Simulation summary

Ti8C2N3 (space group C2/m), -0.75% isotropic strain within the (001) plane / DFT (r2SCAN) / longest N bond length in the first coordination shell: 2.105 Å / (001) out-of-plane strain: 0.454 %
CoNi2Ga3 (space group P4/mmm) / OFR2 / volume per atom: 11.6 Å³/atom
UPt2In intermetallic (space group Fm-3m) / DFT-LDA (remark: not the ground state) / magnetic moment per atom: 0.32 Bohr magnetons per atom
Hf8Cr (space group I4/mmm) / mBEEF (remark: doubtful: it includes the strain energy of another functional's geometry) / formation energy: 0.20 eV atom⁻¹
KIn3Sb2Te2 (space group P-4m2) / DFT (r2SCAN) (remark: doubtful: the cell is unstable against strain in DFT) / elastic stiffness c11: 54.12 GPa / elastic stiffness c12: 9.82 GPa / elastic stiffness c13: 21.77 GPa / elastic stiffness c33: 48.07 GPa / elastic stiffness c44: -21.86 GPa
BaSrAgBi intermetallic (space group F-43m), -2% isotropic strain within the (111) plane / DFT (PBEsol) / E_strained − E_unstrained: 5.493 meV atom⁻¹ / average in-plane normal stress (+ tensile, − compressive): -1.266 GPa
Ca3SiO5 (tricalcium silicate) (space group I4/mcm) / DFT-LDA / formation energy: -3.55 eV atom⁻¹ [experimental value: Ca3SiO5 (phase not stated): formation enthalpy = -688.1 kcal/mol (single crystal, 298 K)]
Cu4As6N12O (space group I-43m) / DFT (r2SCAN) / largest local magnetic moment (spin contribution): 0.545 μ_B
TlInCl6 (thallium indium chloride) (space group C2), -2.4% isotropic strain within the (001) plane / rev-vdW-DF2 / volume per atom: 26.3 Å³/atom
PuSe2 (plutonium diselenide) (space group P4/nmm) / M06-SX / calculated energy gap: 0.00 eV
Ti3V3CN5 (space group P3m1) / DFT (PBEsol) / formation energy: -1.44 eV atom⁻¹
RbRhSe2 (rubidium rhodium selenide) (space group R-3m) / DFT (r2SCAN) / frequency of the lowest Γ-point optical mode (negative values denote imaginary frequencies): 74.14 cm^-1
C3Se8 (space group P-1) / r2SCAN+D3(BJ) / volume per atom: 23.8 Å³/atom
Ti3TaAl2C2 (titanium tantalum aluminum carbide) (space group P-3m1) / DFT (r2SCAN) / volume per atom: 14.0 Å³/atom
Ba2Sc2O5 (barium scandium oxide) (space group P4/mmm), P = 3 GPa / MS2 / effective mass of electrons: 0.71 m₀
LaPdAl5 (space group P4/mmm) / DFT (r2SCAN) (remark: without LO-TO splitting) / ω_max(Γ): 332 cm^-1